Simulation summary

1. the reaction Ru(hfac)2(CO)2* → Ru(hfac)(CO)2* + hfac* on Ru(0001), hfac: hexafluoroacetylacetonate: harmonic transition-state theory on optB88-vdW//rev-vdW-DF2 (remark: the same calculation in rev-vdW-DF2 missed its lab check on barriers; the saddle is mainly another motion than the bond's breaking) log10 of the rate constant of the forward reaction in s⁻¹ at 200 °C 1.4, log10 of the rate constant of the forward reaction in s⁻¹ at 300 °C 3.6, log10 of the rate constant of the forward reaction in s⁻¹ at 400 °C 5.2, log10 of the reverse rate coefficient in s⁻¹ per surface site at 300 °C, for unit coverages of the reacting species -10.0, common logarithm of the reaction probability per molecule striking the surface from the gas at 300 °C 0.0